Task: estimate the PBEsol result for KTlLiRhF6 (space group #216).
Answer: average volume per atom 13 Å3/atom

Task: estimate the HSE06 result for a neutral In vacancy (10-fold site) in SrIr2In9 (space group P6/mmm) (36-atom cell).
Answer: density of states within about 0.4 eV of the Fermi energy 0.228 states/eV per atom

Q: What does HISS+SOC give for a (11-20)-oriented LaIrAl2 surface (space group #160) (4.4 Å thick layer) (remark: doubtful: it includes the strain energy of another functional's geometry)?
A: The surface energy per unit area is 1.4 J m⁻².

Q: What does PBEsol give for a (110)-oriented BaPdCuGa2 surface (space group #129) (6.5 Å thick layer)?
A: The density of states within about 0.2 eV of the Fermi energy is 0.461 states/eV per atom.

Task: estimate the PBEsol result for the In_Ga defect (3-fold site) in BaMg2Ga6 (space group #71) (substitution level 1/24).
Answer: density of states within about 0.4 eV of the Fermi energy 0.336 states/eV per atom

Task: estimate the r2SCAN result for the (100) surface of Ca3Ag2 (space group P4/mbm) (12.0 Å film).
Answer: surface energy per unit area 0.7 J m⁻²

Q: What does r2SCAN+SOC give for AgCu3Al6 (space group #156)?
A: The density of states within about 0.4 eV of the Fermi energy is 0.240 states/eV per atom.

Task: estimate the HSE06 result for Zn substituting for Mg in MgTi (space group P4/nmm) (1 in 18).
Answer: density of states within about 0.4 eV of the Fermi energy 0.439 states/eV per atom

Task: estimate the r2SCAN result for a (100)-oriented BaCoAuP surface (space group #129) (3.8 Å thick layer) (remark: doubtful: it includes the strain energy of another functional's geometry).
Answer: surface energy per unit area 0.9 J m⁻²

Task: estimate the HSE06 result for a (11-20)-oriented KLi2AsBr6 surface (space group #148) (10.0 Å thick layer).
Answer: E_vac − E_VBM 7.2 eV

Q: What does r2SCAN give for the (010) surface of RbVCl6 (space group C2/m) (6.9 Å film)?
A: The E_vac − E_VBM is 7.4 eV.

Task: estimate the SOGGA result for the neutral V_Ca defect in Ca2Au3Zn6 (space group #157) (33-atom simulation cell, with respect to the elemental phases) (remark: doubtful: it includes the strain energy of another functional's geometry).
Answer: energy of formation 3.5 eV

Task: estimate the r2SCAN result for Nb2Co3Zn2 (space group R-3m).
Answer: ΔE_f -0.1 eV atom⁻¹

Q: What does PBEsol give for Sc6IrAs2 (space group #189)?
A: The bulk modulus B_0 is 94 GPa.

Task: estimate the r2SCAN+D3(BJ)-ATM result for the Na_Al defect in Pt2CuAl (space group #123) (substitution level 1/8).
Answer: substitution energy E_sub 2.3 eV

Task: estimate the PBEsol result for LiBC (space group #187).
Answer: single-crystal elastic constant C33 201.9 GPa, single-crystal elastic constant C44 41.18 GPa and VRH Poisson's ratio 0.190

Task: estimate the r2SCAN result for Ga3AlN3As (space group #6).
Answer: average volume per atom 14 Å3/atom

Q: What does PBEsol give for Rb5CuSb2 (space group #166) (remark: doubtful)?
A: The static dielectric constant is 15.

Task: estimate the HSE06 result for a neutral Ag vacancy in Ag2PO4 (space group I4/mmm) (28-atom cell).
Answer: density of states within about 0.4 eV of the Fermi energy 0.304 states/eV per atom

Q: What does r2SCAN give for a (010)-oriented B5PAs2Sb2 surface (space group #44) (5.2 Å thick layer)?
A: The surface energy per unit area is 1.4 J m⁻².

Task: estimate the LDA result for the (11-20) surface of WCo (space group R-3m) (8.0 Å film).
Answer: density of states within about 0.2 eV of the Fermi energy 1.320 states/eV per atom, spin polarisation near the Fermi level -7.54 % and maximum spin magnetic moment on a single atom 0.707 μ_B

Task: estimate the PBEsol result for La substituting for Sr in SrMg2InSn (space group I4mm) (1 in 9).
Answer: density of states within about 0.4 eV of the Fermi energy 0.331 states/eV per atom

Q: What does r2SCAN+D4 give for a neutral Cd vacancy (next to 2 F and 4 O) in Cd5B3O9F (space group Cm) (36-atom cell)?
A: The total spin magnetic moment of the cell is 2 μ_B and the maximum spin magnetic moment on a single atom is 0.235 μ_B.

Task: estimate the r2SCAN result for Mg4Au3Cu (space group #166).
Answer: density of states within about 0.2 eV of the Fermi energy 0.273 states/eV per atom